LDA predicts that a 2D sheet of 4H-gallium monoselenide (4 ML) has an electron effective mass of 0.12 electron masses. r²SCAN predicts that nickel monosilicide (NiSi) (Pmmn) has a density of states within about 0.2 eV of the Fermi level of 0.259 states/eV per atom and a mean Fermi velocity of 6.115 10⁵ m/s. r²SCAN+rVV10 predicts that a 2D sheet of yttrium monochloride (YCl) (R-3m) (1-layer slab) has a density of states within about 0.2 eV of the Fermi level of 1.801 states/eV per atom. PBE+SOC predicts that a (0001) thin film of Ag3Au (roughly 7 angstroms thick) (remark: doubtful) has a density of states within about 0.2 eV of the Fermi level of 0.478 states/eV per atom.